1. NiCO3 [R-3c], at 300 K: r2SCAN+U frequency below which heat is carried (50%) 116 cm-1, frequency below which heat is carried (90%) 245 cm-1
2. gasparite-(La) (LaAsO4), at T = 600 K: r²SCAN frequency below which heat is carried (50%) 58 cm-1, frequency below which heat is carried (90%) 381 cm-1
3. MgZn3S4 [Pm], at 600 K: r²SCAN frequency below which heat is carried (50%) 45 cm-1, frequency below which heat is carried (90%) 98 cm-1
4. Ba4PdTi2O10 [Cmce], at 300 K: r²SCAN frequency below which heat is carried (50%) 56 cm-1, frequency below which heat is carried (90%) 349 cm-1
5. SrCuScS3 [Cmcm], at T = 300 K: r²SCAN frequency below which heat is carried (50%) 60 cm-1, frequency below which heat is carried (90%) 189 cm-1
6. Mg2SnF6 [P-31m], at 300 K: r²SCAN frequency below which heat is carried (50%) 75 cm-1, frequency below which heat is carried (90%) 289 cm-1
7. WSe2 [P6_3mc], at T = 300 K: r2SCAN+rVV10 frequency below which heat is carried (50%) 70 cm-1, frequency below which heat is carried (90%) 107 cm-1
8. Ti2AlC MAX phase [P63/mmc], at 600 K: r²SCAN frequency below which heat is carried (50%) 168 cm-1, frequency below which heat is carried (90%) 262 cm-1